Computed values

Task: estimate the MACE-MPA-0+D3(BJ) (machine-learned potential) result for Al2S3 (aluminium sulphide) in Cc.
Answer: volume 21 Å³ per atom

Q: What does r2SCAN meta-GGA give for YPtBi (yttrium platinum bismuth) in F-43m?
A: The volume is 25 Å³ per atom.

Q: What does SevenNet-0 (machine-learned potential) give for indium gallium nitride (InGa5N6) in R3?
A: The volume is 12 Å³ per atom.

Task: estimate the Stillinger-Weber (force field) result for Zn5S2Se2Te in R3m (biaxially strained by +2.4% in the (10-10) plane).
Answer: volume 24 Å³ per atom

Q: What does DFT (PBE) give for cerium zirconium oxide (Ce2ZrO6) in Immm (biaxially strained by +1.5% in the (100) plane)?
A: The volume is 13 Å³ per atom.

Task: estimate the DFT (PBE) result for Al2NP in P3m1 (under 5 GPa).
Answer: volume 15 Å³ per atom

Q: What does DFT-LDA give for intermetallic RuCuGa4 in Pmmm (biaxially strained by -0.75% in the (001) plane)?
A: The volume is 15 Å³ per atom.

Q: What does PBE+U give for strontium manganese tungsten oxide (Sr4MnWO8) in Cmmm?
A: The volume is 15 Å³ per atom.